r2SCAN ΔSCF on r2SCAN+rVV10 geometries gives a surface Al atom (bonded to F and 3 O, and to O of the adsorbate; 1.5 Å below the adsorbate-free surface's top heavy atom) beside intact adsorbed acetylacetone (enol) on F-terminated amorphous Al2O3 (7.2 F nm⁻²) (adsorbed at a surface density of 0.90 × 10¹⁴ per cm²) (remark: its lab check passed, but had no case like this; one small patch, and a learned potential made the glass; the surface is metastable, as it has a lower form; its calibration, in a metal, may not carry over) an Al 2p3/2 core-electron binding energy (CEBE) from the adsorbate-free substrate's vacuum level on a scale anchored to one measured line of 81.70 eV.